| Formula | Symmetry | Case | Functional | Remark | Result |
|---|---|---|---|---|---|
| AlH₂(Me-amd)* decomposition to AlH₂* and Me-amd* over Al/Ir-terminated IrAl(110) | - | Me-amd: N,N'-dimethylacetamidinate | RPBE//rev-vdW-DF2 | the barrier may be far too high, as the path may not begin at the reactant's lowest pose; DFT didn't follow the whole path | energy of the transition state relative to the gas-phase reactant -0.65 eV |
| amorphous SiO2 with 4.1 OH per nm² | - | MoO2Cl2 adsorbed on a full inhibitor layer of butylphosphonic acid (bound by BuPO3H2 + OH* → PC4H10O3* + H2O; 3.4 per nm²), 1.45 nm² cell | r2SCAN+rVV10 | not checked against measurements; includes a rearrangement of the surface; one patch of a glass that a learned potential made; the slab has a lower form | molecular adsorption energy (negative if bound) -0.87 eV |
| gas-phase dissociation TiCp(NMe2)⁻ → Ti(NMe2)⁻ + Cp | - | - | ωB97M-V//ωB97X-D3(BJ) | not checked against measurements; a ground state's spin is unsure; more diffuse functions might bind the anion more | dissociation energy at 0 K 3.62 eV |
| gas-phase abstraction pathway from NbI₅ + CH₃ to NbI₄ + CH₃I | - | - | transition-state theory with Eckart tunneling on PBE0-D3(BJ)//ωB97X-D3(BJ) | not checked against measurements; overstated, as the saddle lies below the reactants | log10 of the rate constant in cm³ molecule⁻¹ s⁻¹ (100 °C, high-pressure limit) -11.2; log10 of the rate constant in cm³ molecule⁻¹ s⁻¹ (200 °C, high-pressure limit) -11.3; log10 of the rate constant in cm³ molecule⁻¹ s⁻¹ (300 °C, high-pressure limit) -11.4; log10 of the rate constant in cm³ molecule⁻¹ s⁻¹ (400 °C, high-pressure limit) -11.4 |
| gas-phase reaction As(vinyl)3 → AsH(vinyl)2 + C2H2 | - | - | CCSD(T)//PBE0-D3(BJ) | not checked against measurements | reaction enthalpy at 298 K 154.7 kJ/mol |
| Si₄O₅N₂/Si(001) interface | - | Si dangling bond (backed by three Si, a centre of the Pb family) near the interface, 0.9 Å into the Si from interface 1, total charge 0, reaction: Si• + H2 → Si-H + H | r2SCAN+rVV10 | one path at one site in one model; the released atom ends up bonded, not free; the same calculation in HSE06 missed its lab check | reverse barrier 0.30 eV |
| adsorbed H₂Se on amorphous HfO₂ at an OH coverage of 6.7 groups per nm² | - | adsorbed as the whole molecule, 0.84 per square nanometre | RPBE-D3//r2SCAN+rVV10 | not checked against measurements; one small patch, and a learned potential made the glass | adsorption energy (negative if bound) -0.58 eV |
| β-Si₃N₄(0001) covered with NH₂ (6.0 nm⁻²) and NH (6.0 nm⁻²) | - | band of the rock of NH2 bonded to Si (mixed with the Si-N stretch of NH2 bonded to Si; motion of the slab's own bonds; the higher in wavenumber of 2 such; 6 modes per cell) at the reacting site after the step N-MoF5* + NH3 → N-MoF4(NH2)* + HF (earlier: MoF6 binds at N-H and loses F as HF; one surface proton had also moved), cell area 1.5 nm² | rev-vdW-DF2 | not checked against measurements; the product may have lower forms; less sure, as it couples to atoms that were held | infrared intensity (per cell, field normal to the surface) 22 km/mol |
| tungsten | Im3̄m, no. 229 | (4 3 1̄) facet, unreconstructed (110) vicinal | r2SCAN+rVV10 on rescaled PBEsol geometries | not checked against measurements | work function 4.67 eV |
| regular O atom near the a-HfO₂/a-In₂O₃ interface | - | 1.7 Å into the amorphous HfO2 from interface 2, total charge +1, reaction: O-H → H on another O, sought towards the channel's middle | DFT-HSE06 | one path at one site in one model; the products have a lower arrangement; not checked against measurements | reverse barrier 0.07 eV; reaction energy (final less initial state) 0.05 eV |
| reaction Al(Me-amd)(CH3)2* → Al(Me-amd)(CH3)* + CH3* on Co(0001) | - | Me-amd: N,N'-dimethylacetamidinate | RPBE//rev-vdW-DF2 | an earlier saddle may be higher; only an estimate, as no saddle converged | energy of the transition state relative to the gas-phase reactant 1.46 eV |
| amorphous oxide with a metal composition of In:Ga:Zn = 2:1:1 | - | O atom (bonded to 1 In, 2 Ga and 1 Zn; 2.05 Å from the defect) at interstitial H (charge -1; as a hydroxyl; nearest metals Ga at 2.4 Å, Zn at 2.6 Å, Ga at 2.6 Å, Ga at 2.6 Å and In at 2.9 Å) | DFT-r2SCAN | not checked against measurements; a learned potential made the glass; the structure isn't a minimum in HSE06; metals trap two of the electrons, and in HSE06 such forms are almost never as stable as charge +1; includes a lasting rearrangement of the glass; without the cell's charged background, about 0.2 eV higher per unit of positive charge; with the core hole its sign may differ | initial-state O 1s binding-energy shift (relative to its element's mean in the defect-free film) 0.58 eV; initial-state O 1s binding-energy shift (relative to the same atom without the defect) 0.07 eV |